DFT results

[HSE06] BN (F-43m), vanadium (V, which isn't a vacancy) on B's site, charge -1, spin 3/2, about C3v symmetry, nucleus: B with 4 N at 1.50 to 1.59 Å, 2.57 Å from the atom with the most spin, mean of 3 alike (remark: the sign means little, as η is near 1): ¹¹B quadrupolar coupling constant CQ = 0.49 MHz, asymmetry parameter η = 0.92